Simulation summary

* trigonal Ni(BrO4)2·6H2O (No. 147): r2SCAN+rVV10 average QTAIM atomic volume of Ni 8.8 Å3, average QTAIM atomic volume of H 1.9 Å3, average QTAIM atomic volume of Br 9.1 Å3, average QTAIM atomic volume of O 15.0 Å3
* CsK2Mg3H9 (R-3m): r²SCAN average QTAIM atomic volume of Cs 33.2 Å3, average QTAIM atomic volume of K 22.2 Å3, average QTAIM atomic volume of Mg 5.9 Å3, average QTAIM atomic volume of H 14.5 Å3